ScAu2 (I4/mmm), (001) surface, ending in Au over Sc
functional: DFT-r2SCAN
shift of the outer Au atoms toward the vacuum, relative to the slab midplane: 0.00 Å

Ba6In5N (R-3c), (0001) surface, ending in half a plane of N over In
functional: DFT-r2SCAN
shift of the outer N atoms toward the vacuum, relative to the slab midplane: -1.13 Å

IP21Rb4 (Cmcm), (110)-oriented surface, outermost layer half a layer of P, subsurface I
functional: r²SCAN+rVV10
shift of the outer P atoms toward the vacuum, relative to the slab midplane: 0.15 Å

Hf3O8Ti (P-1), (010)-oriented surface, outermost layer 2 O, subsurface O
functional: DFT-r2SCAN
shift of the outer O atoms toward the vacuum, relative to the slab midplane: -0.14 Å

Ag2Se4SiSr (I222), (010)-oriented surface, outermost layer 2 Se, subsurface SrAg2Si
functional: r²SCAN+rVV10
shift of the outer Se atoms toward the vacuum, relative to the slab midplane: 0.10 Å

BiMg2O6P (Cmcm), (010)-oriented surface, outermost layer half a layer of O, subsurface BiMg2
functional: DFT-r2SCAN
shift of the outer O atoms toward the vacuum, relative to the slab midplane: 0.33 Å

O11Ta2W2 (R-3m), (0001)-oriented surface, outermost layer O, subsurface W
functional: r²SCAN+rVV10
shift of the outer O atoms toward the vacuum, relative to the slab midplane: -0.02 Å

BaPd3Cu2 (P6/mmm), (10-11) surface, ending in half a plane of Pd over Cu
functional: DFT-r2SCAN
shift of the outer Pd atoms toward the vacuum, relative to the slab midplane: -0.07 Å

In2OY4 (P2_1/m), (001)-oriented surface, outermost layer In, subsurface Y
functional: DFT-r2SCAN
shift of the outer In atoms toward the vacuum, relative to the slab midplane: -0.18 Å

AgO4PZn (P2_1/c), (010)-oriented surface, outermost layer ZnO2, subsurface O
functional: DFT-r2SCAN
shift of the outer Zn atoms toward the vacuum, relative to the slab midplane: -0.43 Å

F6GaRh (R-3), (01-12)-oriented surface, outermost layer F, subsurface 2 F
functional: DFT-r2SCAN
shift of the outer F atoms toward the vacuum, relative to the slab midplane: 0.05 Å

Be13Ca (Fm-3c), (110)-oriented surface, outermost layer half a layer of CaBe, subsurface Be
functional: DFT-r2SCAN
shift of the outer Be atoms toward the vacuum, relative to the slab midplane: -0.01 Å
shift of the outer Ca atoms toward the vacuum, relative to the slab midplane: 0.03 Å

O6PSrV (P2_1/c), (100)-oriented surface, outermost layer O, subsurface O and VP
functional: DFT-r2SCAN
shift of the outer O atoms toward the vacuum, relative to the slab midplane: -0.19 Å

Ag3NaO2 (Ibam), (011)-oriented surface, outermost layer half a layer of Na, subsurface O
functional: DFT-r2SCAN
shift of the outer Na atoms toward the vacuum, relative to the slab midplane: 0.13 Å

OSc4Zr (C2/c), (301)-oriented surface, outermost layer OSc4Zr, subsurface OSc4Zr
functional: DFT-r2SCAN
shift of the outer Sc atoms toward the vacuum, relative to the slab midplane: -0.01 Å
shift of the outer Zr atoms toward the vacuum, relative to the slab midplane: -0.23 Å
shift of the outer O atoms toward the vacuum, relative to the slab midplane: -0.21 Å

GaMg3Pd4 (I4/mmm), (101)-oriented surface, outermost layer half a layer of Mg, subsurface Pd
functional: DFT-r2SCAN
shift of the outer Mg atoms toward the vacuum, relative to the slab midplane: -0.07 Å

NbPS (Immm), (010)-oriented surface, outermost layer P, subsurface Nb2S2
functional: DFT-r2SCAN
shift of the outer P atoms toward the vacuum, relative to the slab midplane: -0.03 Å

AuTh2 (I4/mcm), (211)-oriented surface, outermost layer Au, subsurface Th
functional: DFT-r2SCAN
shift of the outer Au atoms toward the vacuum, relative to the slab midplane: -0.15 Å

CrGaO6Pt (P4_2nm), (110)-oriented surface, outermost layer 3 O, subsurface Pt2Ga2Cr2O6
functional: DFT-r2SCAN
shift of the outer O atoms toward the vacuum, relative to the slab midplane: 0.02 Å

Gd3Sn7 (Cmmm), (110)-oriented surface, outermost layer half a layer of Sn, subsurface Sn and Gd
functional: DFT-r2SCAN
shift of the outer Sn atoms toward the vacuum, relative to the slab midplane: 0.11 Å

ThNiSn (F-43m), (110) surface, ending in ThNiSn over ThNiSn
functional: DFT-r2SCAN
shift of the outer Th atoms toward the vacuum, relative to the slab midplane: -0.04 Å
shift of the outer Ni atoms toward the vacuum, relative to the slab midplane: -0.29 Å
shift of the outer Sn atoms toward the vacuum, relative to the slab midplane: 0.05 Å

YWN3 (P21/m), (100) surface, ending in N over Y
functional: DFT-r2SCAN
shift of the outer N atoms toward the vacuum, relative to the slab midplane: -0.10 Å

As2SrZn2 (P-3m1), (10-12)-oriented surface, outermost layer half a layer of Sr, subsurface Zn
functional: DFT-r2SCAN
shift of the outer Sr atoms toward the vacuum, relative to the slab midplane: -0.11 Å

Ce3Ge4Li4 (Immm), (011)-oriented surface, outermost layer LiCe, subsurface Ge
functional: DFT-r2SCAN
shift of the outer Li atoms toward the vacuum, relative to the slab midplane: 0.10 Å
shift of the outer Ce atoms toward the vacuum, relative to the slab midplane: -0.18 Å

C12H10O2PbS2 (P2_1/c), (102)-oriented surface, outermost layer half a layer of H, subsurface half a layer of H, half a layer of HC, half a layer of C, half a layer of CS, half a layer of C, half a layer of C, half a layer of O, half a layer of PbH2C2, half a layer of O, half a layer of C, half a layer of C, half a layer of CS, half a layer of C, half a layer of HC, half a layer of H, half a layer of H and H
functional: r²SCAN+rVV10
shift of the outer H atoms toward the vacuum, relative to the slab midplane: 0.20 Å

AuKS5 (Ibam), (010)-oriented surface, outermost layer S, subsurface 2 S and AuS2
functional: DFT-r2SCAN
shift of the outer S atoms toward the vacuum, relative to the slab midplane: -0.04 Å

As2Nb (C2/m), (001)-oriented surface, outermost layer As, subsurface Nb
functional: DFT-r2SCAN
shift of the outer As atoms toward the vacuum, relative to the slab midplane: -0.50 Å

CoErGa5 (P4/mmm), (100)-oriented surface, outermost layer half a layer of Ga, subsurface ErCoGa2
functional: DFT-r2SCAN
shift of the outer Ga atoms toward the vacuum, relative to the slab midplane: -0.01 Å

O6Sn2Ti (P4_2/mnm), (110)-oriented surface, outermost layer 3 O, subsurface Ti2Sn4O6
functional: DFT-r2SCAN
shift of the outer O atoms toward the vacuum, relative to the slab midplane: 0.02 Å

H2Mn3O16P4Sr2 (P2_1/c), (100)-oriented surface, outermost layer O, subsurface Sr
functional: r²SCAN+U
shift of the outer O atoms toward the vacuum, relative to the slab midplane: 0.17 Å

Ni3Pt (P4/mmm), (102)-oriented surface, outermost layer Ni3Pt, subsurface Ni3Pt
functional: DFT-r2SCAN
shift of the outer Ni atoms toward the vacuum, relative to the slab midplane: -0.07 Å
shift of the outer Pt atoms toward the vacuum, relative to the slab midplane: 0.08 Å

BO3PSr3 (P6_3/mmc), (11-24)-oriented surface, outermost layer O, subsurface Sr
functional: DFT-r2SCAN
shift of the outer O atoms toward the vacuum, relative to the slab midplane: 0.12 Å